| Formula | Symmetry | Case | Theory | Remark | Result |
|---|---|---|---|---|---|
| molybdenum rhenium selenide MoReSe₄ | - | two-dimensional crystal, uniaxially strained by +1% along a shortest lattice vector | r2SCAN | - | density of states within about 0.2 eV of the Fermi level 0.544 states/eV per atom; energy relative to the unstrained cell 0.675 meV/atom; uniaxial stress, positive in tension 0.598 N/m |
| Be2CuScTe4 | I-42m | - | SevenNet-l3i5 (machine-learned potential) | - | bulk modulus 46 GPa |
| HgZn3SSe3 | Cm | +1.2% biaxial strain in the (001) plane | PBEsol | - | volume 23.3 Å³/atom |
| trigonal tin vanadium molybdenum sulfide SnVMoS₆ | P3m1, trigonal | under 2 GPa pressure | TASK | - | calculated band gap 0.00 eV |
| InAlPSb | P-4m2 | - | r2SCAN | - | hole mass (harmonic mean over directions) 0.185 m_e; shear modulus (Hill average) 32.69 GPa; Young's modulus (Hill average) 83.33 GPa; elastic constant C11 114.0 GPa; elastic constant C12 25.08 GPa |
| triclinic C₁₀H₈Br₂F₂N₂Pd | P-1, triclinic | - | rVV10 | - | density 2.554 g/cm³; mean distance to the nearest neighbour 1.310 Å; lattice constant a 4.557 Å; lattice constant b 7.672 Å; lattice constant c 9.031 Å; mean distance from the F site to its first shell of neighbours 2.003 Å |
| monoclinic scandium manganese chloride ScMnCl₅ | C2/c, monoclinic | 90° magnetic spiral | HSEsol | - | net magnetic moment 0.00 μB/atom |
| orthorhombic Ba₄SSe₄Sr | Immm, orthorhombic | - | PET-OMat-S (machine-learned potential) | - | volume 35.5 Å³/atom |
| orthorhombic calcium cadmium copper oxide CaCdCu₄O₆ | Pmm2, orthorhombic | -0.5% biaxial strain parallel to (001) | PET-MAD-S 1.6 (machine-learned potential) | - | volume 11.9 Å³/atom |
| tetragonal NO₂PbTa | P4mm, tetragonal | - | HSE06 | - | calculated band gap 2.02 eV |
| C4Br4S3 | P-1 | - | r²SCAN+D3(BJ) | - | density 3.063 g/cm³; mean distance to the nearest neighbour 1.718 Å; lattice constant a 7.778 Å; lattice constant b 8.155 Å; lattice constant c 8.920 Å; mean distance from the Br site to its first shell of neighbours 2.050 Å |
| orthorhombic cadmium lead arsenide CdPbAs₂ | Amm2, orthorhombic | - | r2SCAN | - | density 6.455 g/cm³; mean distance to the nearest neighbour 2.662 Å; lattice constant a 8.846 Å; lattice constant b 8.785 Å; lattice constant c 12.43 Å; mean distance from the Pb site to its 4 nearest neighbours 2.756 Å |
| orthorhombic yttrium boride YB | Cmcm, orthorhombic | - | PBEsol | - | bulk modulus 71 GPa |
| monoclinic aluminum titanium oxide Al₂Ti₂O₇ | C2/c, monoclinic | - | HSE06 | - | calculated smallest direct gap 5.453 eV |
| GaBP2 | R3m | - | revTPSS | - | volume 15.8 Å³/atom |
| tetragonal intermetallic Co₂Ti₃Al₃ | P4/mmm, tetragonal | - | PBEsol | without LO-TO splitting | highest zone-center phonon frequency 346 cm-1 |